Simulation summary

* ThC2 (space group C2): r2SCAN+rVV10 density ρ 9.17 g cm⁻³, E$_{hull}$ (compound itself excluded from the hull) 15 meV/atom, cohesion energy 7.65 eV/atom, DOS at E$_{F}$ 0.34 per eV per atom; vs experimental value: ThC2 (monoclinic, C2/c): density 8.96 g/cm³, cohesive energy 7.35 eV per atom (atomization energy from thermochemical data at 298 K)
* Bi2TeCl (space group R-3m): r2SCAN+rVV10 density ρ 7.06 g cm⁻³, E$_{hull}$ (compound itself excluded from the hull) 23 meV/atom, cohesion energy 2.74 eV/atom, DOS at E$_{F}$ 0.05 per eV per atom
* NiMgAs (space group Pnma): r2SCAN density ρ 5.59 g cm⁻³, E$_{hull}$ (compound itself excluded from the hull) 36 meV/atom, cohesion energy 3.57 eV/atom, DOS at E$_{F}$ 0.45 per eV per atom
* AuScGe (space group F$\bar{4}$3m): r2SCAN density ρ 8.62 g cm⁻³, E$_{hull}$ (compound itself excluded from the hull) 11 meV/atom, cohesion energy 4.55 eV/atom